| Formula | Symmetry | System | Functional | Theoretical band gap [eV] | observed |
|---|---|---|---|---|---|
| SnGeBi4Te8 | C2/m | sheet, 2 layers | HSE06@PBE | 0.87 | - |
| Ga2O3 | R-3 | - | HSE06@PBE | 4.03 | Ga2O3 (phase not stated): band gap = 4.6 eV (probably optical gap) |